Calculated properties

Q: What does HSE06 on r²SCAN geometries give for an O atom (bonded to 2 In and 1 Zn; to 2 In, 1 Ga and 1 Zn without the defect; 2.87 Å from the defect) at an O vacancy (charge +2; the missing O was bonded to 2 Ga and 2 Zn; nearest metals Ga at 2.0 Å, Zn at 2.4 Å, Ga at 2.8 Å, Zn at 2.9 Å and Zn at 3.3 Å) in amorphous In-Ga-Zn oxide (In:Ga:Zn = 1:4:1) (remark: such values missed their lab check; a learned potential made the glass)?
A: The quadrupole coupling C_Q of ¹⁷O is -2.39 MHz.

Task: estimate the LC-ωPBE-D3(BJ)/SMD//B3LYP-D4 with no outer waters result for the aqueous conversion of [La(H3SiO4)(OH)(H2O)6]⁺ (square antiprismatic, singlet, ligand bound by 1 O, protonated at O ×3) to [La(H3SiO4)(OH)(H2O)5]⁺ (capped trigonal prismatic, singlet, ligand bound by 1 O, protonated at O ×3) (balanced by liquid water; ligand, in any protonation state: silicate) (remark: not checked against measurements).
Answer: standard Gibbs energy change at 25 °C 2.8 kJ/mol

Task: estimate the HSE06 at r²SCAN's lattice result for the silicon–hafnium complex (Si_{Al}–Hf_{Al}) in wurtzite AlN (charge 0, C1 symmetry, local vibrational mode: the only one, mostly of atoms other than the defect's Si, in a phonon gap) (remark: its lab check passed, but had no case like this).
Answer: harmonic wavenumber 599 cm-1

Task: estimate the r²SCAN on HSE06 geometries result for gold incorporated on the silicon sublattice in 3C-SiC (space group F-43m) (3C polytype, charge -1, spin 1, about C3v symmetry, nucleus: Si with 4 C at 1.82 to 1.90 Å, 3.06 Å from the atom with the most spin, mean of 3 alike) (remark: the ground state is unsure; the isotropic part lacks core polarization).
Answer: isotropic ²⁹Si hyperfine coupling a -6.07 MHz and axial ²⁹Si hyperfine coupling b (A∥ = a + 2b) -0.49 MHz

Task: estimate the rev-vdW-DF2//r²SCAN+rVV10 result for the ligand transfer F* + Al(CH3)3 → CH3* + AlF(CH3)2, which hands CH3 to a top Al atom (originally bonded to 2 O and 2 F; already with 2 CH3 in place of as many F) on fluorinated α-Al2O3(0001) with 10.2×10¹⁴ F/cm² (in-plane supercell area: 1.37 nm2) (remark: r2SCAN+rVV10 missed its lab check on barriers; a lower path may exist; the barrier may be largely the molecule's release from another site; the starting surface has a lower form).
Answer: activation barrier (from the adsorbed state) 1.86 eV, transition-state energy (relative to the separated reactants) 0.97 eV and reverse barrier (from the adsorbed products) 0.19 eV

Task: estimate the DD-r²SCAN result for the vacancy–silicon complex (V_{O}–Si_{Hf}) in m-HfO2 (at the O site with 3 Hf neighbors (average distance 2.08 Å), spin moment 1 μB in the +1 charge state and 0 μB in the 0 charge state, with the +1 charge state in a metastable structure) (remark: one charge is never the lowest (negative U); such values missed their lab check).
Answer: emission width at 0 K (electron capture at charge +1) 0.55 eV

Task: estimate the PBEsol on r²SCAN geometries result for low-density a-SiO2 with one extra Co atom (Fermi level at the middle of the band gap) (remark: not checked against measurements; the glass is a bond-switching model; a higher charge may be more stable).
Answer: most stable charge state 1 e

Q: What does PBE0-D3(BJ)/SMD//B3LYP-D4 give for aqueous Al-O scission with the HF/H3O⁺ pair as the etchant (Al(OH)F(H2O)-OAl(OH)2(H2O) cluster for Al2O3) (3 extra explicit H2O, [preassociated etchant] = 1 M, via initial coordination of the entering group to the metal) (remark: this method missed its lab check; the metal has fewer neighbors than in many solids, so may react far more easily than its film; the metal may hold too few waters; ωB97M-V's barriers on metals are below measured ones; forms with a further bridge, which can be much lower, were left out)?
A: The Gibbs energy barrier at 25 °C (largest rise from the reactants or any minimum reached first) is 29.7 kJ/mol and the log10 of the Eyring rate per bond in s⁻¹ (25 °C, 1 mol/L of preassociated etchant) is 7.6.

Task: estimate the r²SCAN+rVV10 result for a zero-bias MIM junction of FE Hf0.5Zr0.5O2(111) (Pca2_1) with Ru(0001) on both sides (6 cation planes thick, ordered alloy, hcp Ru strained to fit the film, abrupt single-domain model, polarization counted from cubic fluorite, with Ge in place of all the outermost cations at its top interface, polarized toward the top interface) (remark: not checked against measurements; the film became distorted at an interface).
Answer: out-of-plane electric field in the film (negative if it opposes the polarization) 3.3 MV/cm

Task: estimate the HSE06 ΔSCF on r²SCAN+rVV10 geometries result for an N atom (in C8H24N4Ta; bonded to 2 C and Ta; one of 4 alike) of the adsorbed product of the step O-H* + Ta(NMe2)5 → O-Ta(NMe2)4* + HNMe2 on Ge(100)(2×1) with 0.5 ML OH and 0.5 ML H paired on each dimer, with OH confined to one side of the row (adsorbed at an areal density of 0.78/nm²) (remark: not checked against measurements; the product may have lower forms).
Answer: core-level N 1s binding-energy shift (relative to N bonded to 2 C and Ta in gaseous Ta(NMe2)5, a mean over 5 such atoms) -0.38 eV

Task: estimate the G0W0@ωB97X-D3(BJ)//ωB97X-D3(BJ) result for gaseous 4-MeC6H4NH2 (name: 4-methylaniline).
Answer: binding energy of occupied level 13 (counted from the highest, with levels of like energy grouped) 17.1 eV, binding energy of occupied level 14 (counted from the highest, with levels of like energy grouped) 19.0 eV and binding energy of occupied level 15 (counted from the highest, with levels of like energy grouped) 19.8 eV

Task: estimate the r²SCAN result for an added Pd atom in a-InGaZnO4 (q = +2, mean over supercells) (remark: a learned potential made the glass).
Answer: Bader charge of Pd (at the start of migration) 0.85 e, net spin moment (at the start of migration) 0.0 μB, distance from Pd to its nearest atom (at the start of migration) 2.00 Å and strain energy of the glass (at the start of migration) 2.45 eV

Q: What does r²SCAN+rVV10 give for an O atom (in CH3O; bonded to C, and to Ti of the surface) of reacted SiMe3(OMe) (split into C3H9Si (on Si and Ti) and CH3O (on Ti)) on clean (001)-oriented C54 TiSi2 surface (adsorbed at an areal density of 0.64/nm²) (remark: the thin slab distorts; the surface is metastable, as it has a lower form; other products may be lower)?
A: The bond length O-C is 1.39 Å, the bond length O-Ti (to the surface) is 1.81 Å and the height above the adsorbate-free surface's top heavy atom is 1.9 Å.

Q: What does HSE06 on r²SCAN geometries give for an O atom (bonded to 3 In and 1 Ga; 3.08 Å from the defect) at an O vacancy holding two H (charge 0; as two H on metals; the missing O was bonded to 3 In and 1 Ga; nearest metals Ga at 2.1 Å, In at 2.2 Å, In at 2.2 Å, In at 2.3 Å and In at 3.6 Å) in indium gallium oxide (amorphous, 3 In per 1 Ga) (remark: such values missed their lab check; a learned potential made the glass)?
A: The quadrupole coupling C_Q of ¹⁷O is 2.74 MHz.

Task: estimate the r²SCAN+rVV10 result for the band of the symmetric Si-C stretch of CH3 bonded to Si (one mode per cell) at the reacting site after the step SiMe3(NMe2) → SiMe3* + NMe2* on adsorbate-free Ag(111) (slab model with a cell area of 1.2 nm²) (remark: not checked against measurements; the product may have lower forms).
Answer: infrared intensity (per cell, field normal to the surface) 9.3 km/mol

Task: estimate the HSE06 on r²SCAN geometries result for AlAs (F-43m) with Sn on 3.12% of the Al sites (6.8×10²⁰ cm⁻³) (periodic array of neutral dopants, at the undoped r2SCAN lattice, no spin-orbit coupling) (remark: not checked against measurements).
Answer: computed band gap of the undoped host 2.086 eV

Task: estimate the ωB97M-V/SMD//B3LYP-D4 result for the aqueous cleavage of the Ge-Si bond of GeH(SiH3)(OH)-SiH3 (a cluster model of SiGe) by water (helped by H3PO4) (3 further explicit waters, etchant at 1 mol/L, direct path with no adduct) (remark: this method missed its lab check; ωB97M-V's barriers for Ge and SiGe are far above those from measured etch rates).
Answer: gas-phase electronic part of the Gibbs energy barrier at 25 °C 125.6 kJ/mol, continuum solvation part of the Gibbs energy barrier at 25 °C -10.7 kJ/mol, zero-point part of the Gibbs energy barrier at 25 °C -2.0 kJ/mol, thermal enthalpy part of the Gibbs energy barrier at 25 °C -1.6 kJ/mol and entropic (-TΔS) part of the Gibbs energy barrier at 25 °C 57.5 kJ/mol

Task: estimate the PBEsol on HSE06 geometries result for an O vacancy with added S (charge 0; 0.1 Å into the amorphous Al2O3 from the interface; nearest its centre are S at 0.0 Å, Zn at 2.2 Å and Zn at 2.3 Å) in a stack of amorphous Al2O3 on amorphous InGaZn4O7 (remark: atoms' shifts narrowly missed their lab check; one small model of the interface; includes a wider rearrangement of the stack).
Answer: initial-state Zn 2p binding-energy shift caused by the defect (one atom 2.2 Å from the defect's centre) 0.21 eV, initial-state Zn 2p binding-energy shift caused by the defect (one atom 2.3 Å from the defect's centre) 0.32 eV, initial-state Al 2p binding-energy shift caused by the defect (one atom 2.3 Å from the defect's centre) -0.14 eV, initial-state Ga 2p binding-energy shift caused by the defect (one atom 2.3 Å from the defect's centre) -0.08 eV, initial-state O 1s binding-energy shift caused by the defect (one atom 2.8 Å from the defect's centre) -0.57 eV and initial-state O 1s binding-energy shift caused by the defect (one atom 3.0 Å from the defect's centre, the lower in value of 2 sorts there) -0.51 eV

Task: estimate the HSE06 result for the vacancy–niobium complex (V_{O}–Nb_{Zr}) in monoclinic ZrO2 (charge +2, spin 1/2, on the O site with 3 Zr at a mean 2.09 Å, about C1 symmetry, nucleus: O with 1 Nb at 2.12 Å and 3 Zr at 2.16 to 2.30 Å, 2.12 Å from the atom with the most spin).
Answer: isotropic ¹⁷O hyperfine coupling a -10.2 MHz, axial ¹⁷O hyperfine coupling b (A∥ = a + 2b) -4.29 MHz, quadrupole coupling eQVzz/h of ¹⁷O -0.58 MHz, field-gradient asymmetry η 0.42, net spin on the atom (in its Voronoi cell) 0.029 electrons and net s spin on the atom (in its PAW sphere) 0.001 electrons

Q: What does r²SCAN on HSE06 geometries give for the lanthanum–fluorine complex (La_{Zr}–F_{O}) in zircon (ZrSiO4) (charge +1, spin 1/2, about C1 symmetry, nucleus: La with 7 O at 2.25 to 2.46 Å and 1 F at 2.41 Å, part of the defect, 4.87 Å from the atom with the most spin) (remark: the defect's images may have set the spin's place)?
A: The net spin on the atom (in its Voronoi cell) is 0.005 electrons.

Q: What does LAK on r²SCAN geometries give for an O atom (bonded to 4 Zn; 2.95 Å from the defect) at an O vacancy holding one H (charge +1; as H on metal; the missing O was bonded to 2 In and 2 Zn; nearest metals Zn at 1.9 Å, In at 2.2 Å, In at 2.4 Å, Zn at 2.7 Å and Zn at 3.6 Å) in indium zinc oxide (amorphous, 1 In per 5 Zn) (remark: such values missed their lab check; a learned potential made the glass)?
A: The quadrupole coupling C_Q of ¹⁷O is -1.74 MHz.

Task: estimate the r²SCAN result for the hydrogen–hydrogen complex (H_{i}–H_{i}) in ordered Hf0.5Zr0.5O2 (space group Pc) (polar orthorhombic phase, Hf and Zr in alternate (001) planes, charge -2, C1 symmetry, local vibrational mode: the 3rd highest of 6).
Answer: harmonic wavenumber 1365 cm-1, harmonic wavenumber (96-site cell, one k-point) 1367 cm-1 and harmonic wavenumber (D in place of H at both of the defect's H) 983 cm-1

Task: estimate the RPBE-D3//r²SCAN+rVV10 result for GaMe3 adsorbed on GaAs(100)-(2×2), ending in As-S pairs (coverage 0.78 per nm², intact) (remark: not checked against measurements; at best metastable, as a reacted form is lower in r2SCAN+rVV10).
Answer: adsorption energy (negative if bound) -0.73 eV

Q: What does PBEsol on HSE06 geometries give for the indium–calcium complex (In_{Ga}–Ca_{Ga}) in wurtzite GaN (charge +1, spin 1, about Cs symmetry, nucleus: Ga with 4 N at 1.93 to 1.95 Å, 4.67 Å from the atom with the most spin, mean of 2 alike) (remark: the sign means little, as η is near 1)?
A: The quadrupole coupling eQVzz/h of ⁶⁹Ga is 2.59 MHz.

Q: What does r²SCAN with half a core hole give for an O atom (neighbours In at 2.05 Å (which has 4 O), Zn at 2.08 Å (5 O), In at 2.20 Å (6 O), In at 2.26 Å (6 O); 1.77 Å from the defect) at an O vacancy (charge +2; the missing O was bonded to 4 In; nearest metals In at 2.0 Å, In at 2.2 Å, In at 2.3 Å, In at 2.3 Å and Ga at 3.4 Å) in amorphous indium gallium zinc oxide with an atomic ratio of In:Ga:Zn = 10:1:1 (broadened by 1 eV, energy scale aligned to the experimental peak of ZnO) (remark: such values missed their lab check; a learned potential made the glass)?
A: The onset of the O K-edge absorption (where the cross-section reaches 0.25 Mb) is 531.22 eV, the centroid of the O K-edge absorption (over 528 to 548 eV) is 538.40 eV, the peak energy of the O K-edge absorption (1st of 3 peaks) is 533.6 eV, the peak energy of the O K-edge absorption (2nd of 3 peaks) is 537.6 eV and the peak energy of the O K-edge absorption (3rd of 3 peaks) is 546.9 eV.

Task: estimate the PBE0-D3(BJ)/SMD//B3LYP-D4 result for the aqueous hydrolysis of the silicon model compound Si(SiH3)F2-SiH3 at the Si-Si bond (in neat water with 4 additional explicit waters, associative route) (remark: this method missed its lab check; the change with temperature is unreliable).
Answer: log10 of the Eyring rate per bond in s⁻¹ (80 °C, in pure water) 0.5 and log10 of the Eyring rate per bond in s⁻¹ (160 °C, in pure water) 1.0

Q: What does HSE06 on r²SCAN geometries give for an In atom (bonded to 5 O at 2.06 to 2.42 Å) in indium gallium oxide (amorphous, 2 In per 1 Ga) (no defects, quench #5) (remark: such values missed their lab check, which had only other elements; a learned potential made the glass)?
A: The quadrupole coupling C_Q of ¹¹⁵In is 273 MHz.

Task: estimate the TASK result for N-decorated O vacancy near the interface of amorphous Al2O3 on amorphous InGaZnO4 (within non-crystalline InGaZnO4, 0.7 Å from interface no. 2) (remark: one site in one model; a metastable level in HSE06; the passivant doesn't stay bonded at the defect; includes a wider rearrangement of the stack; an unsure charge correction; its depth differs with its charge; the same calculation in HSE06 missed its lab check).
Answer: transition level above valence band of amorphous InGaZnO4 (+5/+4) 1.45 eV

Q: What does RPBE + transition-state theory with a kT/h prefactor give for germanium dangling bond with two Ge neighbors and one O neighbor, near the interface between Ge(001) and HfO2 (0.4 Å into the Ge from interface 2, the lower (001) face of Ge against HfO2, total charge 0, reaction: Ge-H → bare Ge + H on a nearby anion) (remark: one path at one site in one model; not checked against measurements)?
A: The log10 of the zero-point-corrected reverse rate per second (at 125 °C) is 2.2 and the log10 of the zero-point-corrected reverse rate per second (at 400 °C) is 6.8.

Task: estimate the LAK on r²SCAN geometries result for a Zn atom (bonded to 4 O; to 5 O without the defect; 2.43 Å from the defect) at interstitial H (charge +1; as a hydroxyl; nearest metals Zn at 2.4 Å, Ga at 2.5 Å, Zn at 2.5 Å, In at 2.9 Å and In at 3.1 Å) in amorphous indium gallium zinc oxide with an atomic ratio of In:Ga:Zn = 3:2:1 (remark: such values missed their lab check; a learned potential made the glass).
Answer: quadrupole coupling C_Q of ⁶⁷Zn 34.3 MHz

Task: estimate the r²SCAN result for a Zn atom (neighbours O at 1.86 and 1.97 Å; H at 1.57 Å; nearest metal Ga at 2.99 Å; 1.57 Å from the defect) at an O vacancy with one H 3.7 Å away (charge -1; as H on metal; the missing O was bonded to 1 In and 2 Zn; the metals nearest to the vacant site are In at 1.7 Å, Zn at 1.8 Å, Zn at 1.9 Å, Zn at 2.5 Å and Zn at 3.2 Å) in amorphous InGaZnO4 of low density (5.24 g/cm³) (remark: not checked against measurements; a learned potential made the glass; metals trap two of the electrons, and in HSE06 such forms are almost never as stable as charge +1; without the cell's charged background, about 0.2 eV higher per unit of positive charge; with the core hole its sign may differ).
Answer: initial-state Zn 1s binding-energy shift (relative to its element's mean in the defect-free film) 0.93 eV and initial-state Zn 1s binding-energy shift (relative to the same atom without the defect) 0.73 eV

Q: What does PBEsol ΔSCF on r²SCAN+rVV10 geometries give for a Si atom (in C8H24GeO2SbSi2; bonded to 3 C and Sb; one of 2 alike) of the adsorbed product of the step O-Ge(OMe)3* + Sb(SiMe3)3 → O-Ge(OMe)2(Sb(SiMe3)2)* + SiMe3(OMe) (earlier: Ge(OMe)4 binds at O-H and loses OMe as MeOH) on α-cristobalite SiO2(101) with 4.9 single silanols per nm² (coverage 0.61 per nm²) (remark: its lab check passed, but had no case like this; the product may have lower forms; less sure, as electrons probably drifted into a level that the hole pulls down)?
A: The core-level Si 2p3/2 binding energy (from the vacuum level of the adsorbate-free surface, calibrated to one measured line) is 105.91 eV and the core-level Si 2p3/2 binding-energy shift (relative to the substrate's own line) is -2.49 eV.